formula & case & method & remark & result \\
\hline
atomic Br adsorbed on Ir(111), with a quarter layer of O in fcc hollows (2×2) & at an adsorbate coverage of 0.98 per square nanometre & vdW-DF2 & - & shortest bond from adsorbate Br to surface Ir 2.53 Å \\
twin boundary on (22$\bar{4}$7) in WC-type TaN & - & RPBE & not checked against measurements; a lower structure may exist & work of separation 3.23 J/m² \\
gas-phase dissociative ionization e⁻ + AgCl(PMe3) → Ag(PMe3) + Cl⁺ + 2 e⁻ & - & PBE0-D3(BJ)//ωB97X-D3(BJ) & not checked against measurements & thermochemical threshold energy at 0 K 17.47 eV \\
surface reaction MoI_ad → Mo_ad + I_ad on Si/Mo(110) (Si precoverage 14.3 atoms nm⁻²) & A = 1.12 nm² & rev-vdW-DF2 & this method missed its lab check on clean surfaces' barriers; the surface itself rearranges; an adsorbed state may be short-lived; the layer rearranges into a higher form than its reference, and a lower one may exist; the top lies below the separated reactants or products & activation barrier from the adsorbed reactant 0.18 eV \\